DFT results

1. CrB-type NbB [Cmcm]: r²SCAN E_f -0.85 eV per atom
2. ordered AlSi0.5Ge0.5Te3 [#8]: optB86b-vdW E_f -0.25 eV per atom
3. TiMoC2 [#160]: RPA@r²SCAN E_f -0.55 eV per atom
4. V2TiMoSi4 [#25]: MACE-MPA-0 (machine-learned potential) E_f -0.32 eV per atom
5. ordered Ga0.8Al0.2P0.6As0.4 [#160]: AM05 (remark: doubtful: it includes the strain energy of another functional's geometry) E_f -0.39 eV per atom
6. ordered Sn0.125Si0.375Ge0.5 [#6]: PET-OMat-S (machine-learned potential) E_f 0.06 eV per atom
7. KInS [Pnma]: HSE06 E_f -0.60 eV per atom
8. BaMg4Pb2Si [#123]: PET-MAD-S 1.6 (machine-learned potential) E_f -0.36 eV per atom